First-principles data

rev-vdW-DF2 predicts that the band of the O-H stretch of weakly hydrogen-bonded OH bonded to Si (one mode per cell) at the reacting site after the step O-HfCl3* + glycol → O-HfCl2(OCH2CH2OH)* + HCl (earlier: HfCl4 binds at O-H and loses Cl as HCl) on (101) surface of α-cristobalite SiO2 with 4.9 Q³ silanols/nm² (1.6 nm² cell) (remark: not checked against measurements; the product may have lower forms) has an infrared intensity (per cell, field normal to the surface) of 11 km/mol.